{"compound": "amorphous ternary oxide containing gallium and zinc in a mole ratio of 2 to 1", "system": "Ga atom (bonded to 4 O; 3.65 Å from the defect) at an O vacancy (charge 0; the missing O was bonded to 2 Ga and 2 Zn; nearest metals Zn at 2.1 Å, Ga at 2.2 Å, Ga at 2.2 Å, Zn at 2.3 Å and Ga at 3.5 Å)", "method": "HSE06 on r²SCAN geometries", "remark": "such values missed their lab check; a learned potential made the glass", "⁷¹Ga NMR quadrupolar coupling parameter C_Q [MHz]": -12.8}
{"compound": "amorphous ternary oxide containing gallium and zinc in a mole ratio of 5 to 1", "system": "Ga atom (bonded to 5 O at 1.89 to 2.10 Å), quenched sample no. 7, free of defects", "method": "HSE06 on r²SCAN geometries", "remark": "such values missed their lab check; a learned potential made the glass", "⁷¹Ga NMR quadrupolar coupling parameter C_Q [MHz]": -21.2}
{"compound": "amorphous ternary oxide containing indium and gallium in a mole ratio of 1 to 5", "system": "Ga atom (bonded to 4 O at 1.81 to 1.86 Å) (the higher in coupling of 2 such), quenched sample no. 3, free of defects", "method": "r2SCAN", "remark": "such values missed their lab check; a learned potential made the glass", "⁷¹Ga NMR quadrupolar coupling parameter C_Q [MHz]": 16.5, "asymmetry parameter of the nuclear quadrupole interaction": 0.18}
{"compound": "Ga2O3 with an amorphous structure", "system": "Ga atom (with a share of the trapped electrons; neighbours O at 1.89, 1.89 and 1.93 Å; nearest metal Ga at 2.54 Å; 4.1 Å from the defect) at interstitial H (charge -1; as a hydroxyl; nearest metals Ga at 2.4 Å, Ga at 2.5 Å, Ga at 2.7 Å, Ga at 2.7 Å and Ga at 2.8 Å)", "method": "HSE06 on r²SCAN geometries", "remark": "such values missed their lab check; a learned potential made the glass; metals trap two of the electrons", "⁷¹Ga NMR quadrupolar coupling parameter C_Q [MHz]": -25.1, "asymmetry parameter of the nuclear quadrupole interaction": 0.46}